Computed values

- ScAlN2 (R-3m): rev-vdW-DF2 hole effective mass (harmonic mean over directions) 0.482 m0
- hexagonal Na2CdSn (P6_3/mmc): PET-OMat-S (machine-learned potential) lowest optical-branch frequency at the BZ center (negative for an imaginary mode) 17.01 1/cm
- Heusler Ni2ZnGe, at 3 GPa: PBE+SOC calculated bandgap 0.00 eV
- hexagonal Fe2Re (P6_3/mmc): SevenNet-l3i5 (machine-learned potential) (remark: without LO-TO splitting) highest-frequency Γ mode without LO–TO splitting 425 1/cm
- NbP (I41md), +1.5% biaxial strain in the (001) plane: DFT (PBEsol) V/N 15.8 Å³ per atom
- BaMgBiCl (P4/nmm), at 1 GPa: RPBE V/N 37.5 Å³ per atom
- tetragonal Fe2Co3Ni3 (P4mm), -2.25% uniaxial strain along [110], other dimensions held: PET-OMat-S (machine-learned potential) E_strain 6.021 meV atom⁻¹, uniaxial tensile stress (negative in compression) -7.905 GPa
- monoclinic YLuSi2O7 (C2): hybrid DFT (HSE06) calculated lowest direct band-gap energy E_dir 6.608 eV